Task: estimate the PBEsol+D3(BJ) result for Li2AgAsSeS3 [Cm] (remark: doubtful: it includes the strain energy of another functional's geometry).
Answer: formation energy -0.58 eV/atom

Task: estimate the DFT (LDA) result for C1 Ge3 Si2 [P3m1] (under uniaxial strain of +3% in the [0001] direction).
Answer: density of states within about 0.4 eV of the Fermi level 0.175 states/eV per atom

Q: What does AM05 give for Ru2Al3 [I4/mmm]?
A: The volume is 13.4 Å³/atom.

Q: What does HSEsol give for Co1 P1 Se1 [P21/c] (biaxial ε_∥ = +2.4%, (100) plane)?
A: The theoretical band gap is 0.74 eV.

Q: What does DFT-r2SCAN give for Ca1 O8 Pd4 [R-3m] (biaxial ε_∥ = -3%, (0001) plane)?
A: The mean in-plane stress, positive in tension is -7.292 GPa.

Task: estimate the rVV10 result for CH3N3O2Se [P-1] (external pressure of 8 GPa).
Answer: lowest optical phonon at the zone centre (negative if imaginary) 58.00 cm⁻¹

Task: estimate the DFT-PBEsol result for As2 Ba1 La1 Pd2 [P-3m1].
Answer: lattice constant a 4.335 Å, lattice constant c 8.661 Å, density 7.528 g/cm³ and mean distance to the nearest neighbour 2.767 Å

Task: estimate the MACE-MPA-0 (machine-learned potential) result for Na2PdNiH6 [P-3m1].
Answer: bulk modulus 41 GPa